Calculated properties

Task: estimate the PBEsol result for tetragonal Pd<sub>2</sub>PtNi<sub>5</sub> (space group P4/mmm).
Answer: ρ<sub>calc</sub> 11.98 g cm⁻³, mean nearest-neighbor separation 2.542 Å, unit-cell parameter a 5.237 Å, cell parameter along the c axis 3.545 Å and Pd-site bond length averaged over the 12 nearest neighbours 2.582 Å

Task: estimate the EAM (force field) result for TiTa3Co8 (space group P-4m2).
Answer: volume 13.0 Å^3/atom

Q: What does PBEsol give for rhombohedral NaLiNb<sub>2</sub>Se<sub>6</sub> (space group R3)?
A: The volume is 23.1 Å^3/atom.

Q: What does MACE-MPA-0 (machine-learned potential) give for cubic Sr<sub>4</sub>Te<sub>3</sub>Se (space group Pm-3m) (remark: without LO-TO splitting)?
A: The highest-frequency Γ mode without LO–TO splitting is 128 cm⁻¹.

Task: estimate the LDA result for CoNiSi4 (space group P4/mmm) (at 6 GPa).
Answer: volume 12.0 Å^3/atom

Task: estimate the PET-OMat-S (machine-learned potential) result for tetragonal TaNbC<sub>2</sub> (space group P4/mmm) (+1.5% uniaxial strain along [110]).
Answer: lowest zone-center optical phonon frequency (negative if imaginary) 157.5 cm⁻¹

Task: estimate the mBJ result for Sr4CuCoN4 (space group C2/m) (+1% biaxial strain in the (001) plane).
Answer: calculated band gap E<sub>g</sub> 0.37 eV

Task: estimate the vdW-DF-cx result for hexagonal TiReSe<sub>4</sub> (space group P-6m2).
Answer: net spin moment 0.00 Bohr magnetons per atom

Task: estimate the PBE result for monoclinic YIn<sub>2</sub>Al<sub>2</sub>N<sub>5</sub> (space group Cm) (+2% uniaxial strain along [010], other dimensions held).
Answer: m<sub>e</sub>* 0.22 m0

Task: estimate the PET-OMat-S (machine-learned potential) result for monoclinic Ti<sub>2</sub>N<sub>2</sub>O (space group Cc) (-3.6% biaxial strain in the (001) plane).
Answer: ΔE vs. the undeformed cell 41.04 meV per atom and average in-plane normal stress (+ tensile, − compressive) -17.97 GPa

Q: What does PBE give for hexagonal Hf<sub>3</sub>P<sub>2</sub>S<sub>3</sub> (space group P-62m)?
A: The volume is 19.5 Å^3/atom.

Q: What does PBEsol give for monoclinic TiMo<sub>7</sub> (space group C2/m) (-1% uniaxial strain along [001])?
A: The average DOS within approximately ±0.2 eV of the Fermi level is 0.508 states/eV per atom.